Calculated properties

- monoclinic titanium tantalum carbide Ti2TaC2 in C2/m, monoclinic: PBE formation enthalpy -0.77 eV per atom